When Ca substituting for Al at the (10-14) twin boundary in corundum Al2O3 (charge -1, one solute atom per 0.67 nm²) is calculated with DD-PBE0 (remark: not checked against measurements; no finite-size charge correction; the two grains differ in potential), the solute segregation energy to the energetically preferred site from a substitutional site in bulk Al2O3 (negative if bound) is -2.01 eV.